Calculations on platinum rhodium telluride (PtRhTe₃) [R3̄m] with r2SCAN+rVV10 yield a density of 9.60 g cm⁻³, an E_hull (compound itself excluded from the hull) of 29 meV atom⁻¹, a cohesive energy per atom of 4.30 eV per atom and a DOS(EF) of 0.51 per eV per atom. Calculations on GdMg4Pd4Ag [P4/m] with DFT-r2SCAN yield a density of 7.47 g cm⁻³, an E_hull (compound itself excluded from the hull) of 31 meV atom⁻¹, a cohesive energy per atom of 3.63 eV per atom and a DOS(EF) of 0.36 per eV per atom. Calculations on Ca2ScRuO6 [P21/c] with DFT-r2SCAN yield a density of 4.52 g cm⁻³, an E_hull (compound itself excluded from the hull) of -34 meV atom⁻¹ and a cohesive energy per atom of 5.92 eV per atom. With DFT-r2SCAN, we obtain for Li2SrSi2 [I4/mmm] a density of 2.45 g cm⁻³, a cohesive energy per atom of 3.21 eV per atom and a DOS(EF) of 0.331 per eV per atom. With r2SCAN+U, we obtain for chromium titanium fluoride (CrTiF₆) [P1̄] a density of 3.55 g cm⁻³. Calculations on potassium cobalt oxide (KCo₃O₆) [P3̄1m] with DFT-r2SCAN yield a density of 4.00 g cm⁻³ and a cohesive energy per atom of 4.58 eV per atom. With DFT-r2SCAN, we obtain for Al3 B1 Si2 Y3 [P6̄2m] a density of 4.16 g cm⁻³, a cohesive energy per atom of 4.80 eV per atom and a DOS(EF) of 0.398 per eV per atom. Calculations on iridium aluminum silicide (Ir₃Al₃Si₄) [Im3̄m] with DFT-PBE yield a density of 8.19 g cm⁻³, a cohesive energy per atom of 5.69 eV per atom and a DOS(EF) of 0.36 per eV per atom. Calculations on strontium chromium ruthenium oxide (Sr₂CrRuO₆) [P4/mmm] with r2SCAN+U yield a density of 5.97 g cm⁻³ and an E_hull (compound itself excluded from the hull) of 28 meV atom⁻¹. Calculations on CmWO₃N [P1] with r2SCAN+rVV10 yield a density of 10.35 g cm⁻³, an E_hull (compound itself excluded from the hull) of 21 meV atom⁻¹ and a cohesive energy per atom of 6.80 eV per atom. Calculations on ordered K₀.₂₅Li₀.₇₅Br [Pmn2₁] with DFT-r2SCAN yield a density of 2.68 g cm⁻³, an E_hull (compound itself excluded from the hull) of 40 meV atom⁻¹ and a cohesive energy per atom of 3.13 eV per atom. Calculations on Ge1 O3 Ti1 [R3̄] with r2SCAN+rVV10 yield a density of 4.06 g cm⁻³, an E_hull (compound itself excluded from the hull) of 114 meV atom⁻¹ and a cohesive energy per atom of 5.99 eV per atom. With vdW-DF2, we obtain for niobium oxide dichloride [C2] a density of 3.43 g cm⁻³. Calculations on Pt1 S1 Se1 [P3m1] with DFT-r2SCAN yield a density of 7.85 g cm⁻³, an E_hull (compound itself excluded from the hull) of 13 meV atom⁻¹ and a cohesive energy per atom of 4.16 eV per atom. With DFT-r2SCAN, we obtain for LiBO2 [P21/c] a density of 2.24 g cm⁻³, an E_hull (compound itself excluded from the hull) of 16 meV atom⁻¹ and a cohesive energy per atom of 5.91 eV per atom. In the lab, it shows a density of 2.18 g/cm³. Calculations on B2 PdAl [Pm-3m] (no spin) with DFT-PBE yield a density of 7.61 g cm⁻³, a cohesive energy per atom of 4.44 eV per atom and a DOS(EF) of 0.32 per eV per atom. Experiment gives PdAl (cubic, Pm-3m) a density of 7.812 g/cm³ (phase stable above 1128 K, X-ray).